Simulation summary

* clean Pd(111) surface, surface Pd atom (bonded to 9 Pd, and to Cl of the adsorbate; 0.1 Å above the adsorbate-free surface's top heavy atom; one of 6 alike) beside the adsorbed product of the step WCl5 → WCl4* + Cl*, coverage 0.95 per nm²: RPBE ΔSCF on r²SCAN+rVV10 geometries (remark: its lab check passed, but had no case like this; the product may have lower forms) core-level Pd 3d5/2 binding energy (from the Fermi level, calibrated to one measured line) 334.93 eV, core-level Pd 3d5/2 binding-energy shift (relative to the substrate's own line) -0.16 eV